1. NaTlCl₃ (space group R3, no. 146): r²SCAN+rVV10 (remark: without LO-TO splitting) highest zone-center phonon frequency 263 cm-1
2. TlPbSCl (space group Cmc2₁, no. 36): r²SCAN (remark: without LO-TO splitting) highest zone-center phonon frequency 210 cm-1
3. KMg₂Zn₂P₃ (space group R3̄m, no. 166): r²SCAN (remark: without LO-TO splitting) highest zone-center phonon frequency 367 cm-1
4. Cs₂Pb₂Si₄O₁₁ (space group C2/m, no. 12): r²SCAN (remark: without LO-TO splitting) highest zone-center phonon frequency 1111 cm-1